DFT results

1. Li14O14Rb2Sn3 in Immm, No. 71: HSE06 computed direct band gap 5.14 eV, computed band gap in the presence of spin-orbit coupling 5.14 eV, computed smallest same-k valence-to-conduction gap with SOC 5.14 eV